DFT results

Pb2Si3 (space group C2/m) by DFT (LDA) => electronic density of states near the Fermi level (within about 0.2 eV) 0.087 states/eV per atom
NaCaLaBr₆ (space group P3) by hybrid DFT (HSE06) => bulk elastic modulus 33 GPa